DFT results

When V_Al-mediated Fe_Al diffusion in Al₂O₃ in #12 (θ-phase, triply negative, unpaired electrons: 5) is calculated with HSE06, the migration energy (Em) parallel to [0 1 0] is 2.52 eV and the energy of the highest-lying transition state in which the impurity atom moves is 2.10 eV.